Calculated properties

[optPBE-vdW] Ag5Cu (No. 164): density of states N(E) averaged over approximately EF ± 0.2 eV = 0.278 states/eV per atom
[hybrid DFT (HSE06)] Sr3S2Se (No. 164): calculated energy band gap = 3.14 eV